## Cd4TeSSe2 (space group P3m1, trigonal), +3% biaxial strain in the (0001) plane
Stillinger-Weber (force field) results
strain energy per atom: 15.73 meV per atom
mean in-plane stress σ_∥ (positive = tensile): 2.891 GPa

## B5P3As2 (space group R3m, rhombohedral), +1.5% uniaxial strain along [0001]
GFN1-xTB (tight binding) results
strain energy per atom: 2.995 meV per atom
σ_uniaxial (tensile > 0): 5.120 GPa

## GaAlInScN4 (space group Imma, orthorhombic), +1.6% biaxial strain in the (010) plane, other dimensions held
PET-OMat-S (machine-learned potential) results
strain energy per atom: 7.895 meV per atom
mean in-plane stress σ_∥ (positive = tensile): 7.177 GPa

## TiSi3O8 (space group Cmmm, orthorhombic), -2.4% biaxial strain in the (100) plane, other dimensions held
rigid-ion Morse (force field) results
strain energy per atom: 23.80 meV per atom
mean in-plane stress σ_∥ (positive = tensile): -19.02 GPa

## PbSi5N8 (space group R-3m), +4.5% biaxial strain in the (0001) plane
r²SCAN results
strain energy per atom: 71.08 meV per atom
mean in-plane stress σ_∥ (positive = tensile): 24.82 GPa

## FeLiAs (space group P4/nmm, tetragonal), +1.5% uniaxial strain along [001]
PET-OMat-S (machine-learned potential) results
strain energy per atom: 0.715 meV per atom
σ_uniaxial (tensile > 0): 0.965 GPa

## Ba2TiSnO6 (space group Pmm2), +1.5% uniaxial strain along [001]
rigid-ion Morse (force field) results
remark: doubtful
strain energy per atom: 1.579 meV per atom
σ_uniaxial (tensile > 0): 2.485 GPa

## HfTi3N4 (space group P4/mmm), +1% biaxial strain in the (001) plane
SevenNet-0 (machine-learned potential) results
strain energy per atom: 4.322 meV per atom
mean in-plane stress σ_∥ (positive = tensile): 6.619 GPa

## ZnCdSSe (space group P3m1, trigonal), +0.5% biaxial strain in the (0001) plane
GGA-PBE results
strain energy per atom: 0.241 meV per atom
mean in-plane stress σ_∥ (positive = tensile): 0.489 GPa

## ZrSi (space group P63/mmc), +1.6% biaxial strain in the (0001) plane, other dimensions held
PET-OMat-S (machine-learned potential) results
strain energy per atom: 6.976 meV per atom
mean in-plane stress σ_∥ (positive = tensile): 3.276 GPa

## RuSmSi (space group P4/nmm, tetragonal), +2.4% biaxial strain in the (001) plane, other dimensions held
MACE-MPA-0 (machine-learned potential) results
strain energy per atom: 18.45 meV per atom
mean in-plane stress σ_∥ (positive = tensile): 5.868 GPa

## gamma-AlH3, -1.5% biaxial strain in the (010) plane
GGA-PBEsol results
strain energy per atom: 1.287 meV per atom
mean in-plane stress σ_∥ (positive = tensile): -1.460 GPa